Simulation summary

- clean Pt(111) surface, surface Pt atom (bonded to H and 9 Pt; 0.1 Å above the adsorbate-free surface's top heavy atom; one of 3 alike) beside the adsorbed product of the step H2O → OH* + H* (H2O dissociates at a bond to H), adsorbed at a surface density of 0.94 × 10¹⁴ per cm²: RPBE ΔSCF on r2SCAN+rVV10 geometries (remark: the program warned about the relaxation's electronic state; the product may have lower forms) Pt 4f7/2 core-level binding energy relative to E_F (calibrated against one experimental peak) 70.84 eV, E_B(Pt 4f7/2) − E_B(substrate Pt 4f7/2) -0.22 eV